Computed values

Within MACE-MPA-0 (machine-learned potential), ScFe4P2 (P42/mnm) is found to have an E_form of -0.70 eV/atom. Within HSE06, substitutional indium on the silver site (InAg) in chalcopyrite silver aluminium sulfide (I-42d) (1 in 8) is found to have a calculated E_LUMO − E_HOMO of 1.126 eV. Within MACE-MPA-0 (machine-learned potential), Sr substituting for Ti in AlB2-type TiB2 (P6/mmm) (1 in 8) is found to have a ΔE_sub of 6.95 eV. Pb2CdSnTe4 (P4mm) was studied in HSE06, where its DOS near E_F (about ±0.2 eV) equals 0.041 states/eV per atom. Substitutional tin on the arsenic site (SnAs) in ordered CoAs0.25Sb0.75 (Pmm2) (1 in 4) was studied in PBEsol, where its ΔE_sub equals 0.09 eV. TaWMo2P4 (P3m1) was studied in r2SCAN, where its E_form equals -0.70 eV/atom. GaMoO4F (P4/nmm) was studied in PBEsol, where its calculated band gap equals 2.98 eV. Ru3Rh2Co5 (P3m1) was studied in OFR2, where its DOS near E_F (about ±0.4 eV) equals 1.151 states/eV per atom, its spin polarisation in the vicinity of the Fermi level equals -6.71 % and its maximum site-projected spin moment equals 1.789 Bohr magnetons. The (11-20) surface of BaPtZnIn (R3m) (4.5 Å film) was studied in r2SCAN, where its surface energy γ equals 0.72 J m-2. a (100)-oriented Ag8As surface (I4/mmm) (8.7 Å film) was studied in MACE-MPA-0 (machine-learned potential), where its surface energy γ equals 0.80 J m-2. Within LDA, a neutral thallium-on-cesium antisite (TlCs) in Cs2TlMnCl6 (Fm-3m) (40-atom cell, from the pure elements) (remark: doubtful: it includes the strain energy of another functional's geometry) is found to have a formation enthalpy of 2.99 eV. Within PET-OMat-S (machine-learned potential), a neutral S vacancy (site 6 of 6) in Cd4Zn3S6Se (R3m) (42-atom cell, from the pure elements) is found to have a formation enthalpy of 2.55 eV.